Simulation summary

| Formula | Symmetry | Method | Volume [Å³ per atom] |
|---|---|---|---|
| NbNi6Ge6 | P6/mmm | optB88-vdW | 13.6 |